Computed values

| Formula | Space group | Case | Method | Remark | Magnetic moment [μB/atom] |
|---|---|---|---|---|---|
| NbV2CrN4 | Cmmm | - | PBEsol | - | 0.16 |
| Fe4RhPd3 | #123 | - | HSE06 | - | 1.95 |
| PuTl3 | Pm-3m | +1.5% biaxial strain in the (111) plane | r2SCAN | - | 0.00 |
| KCuGaF6 | #5 | - | BEEF-vdW | - | 0.11 |
| α-Sr2CrO4 | I4/mmm | - | r2SCAN | - | 0.29 |
| Pb2Cu2Cr2TeS5 | Pm | - | WC | - | 0.50 |
| TaTiMn4B2 | #38 | +1.6% uniaxial strain parallel to [100] | r2SCAN | doubtful | 1.11 |
| ScU3Cu8Si8 | I4mm | - | HSE06 | - | 0.31 |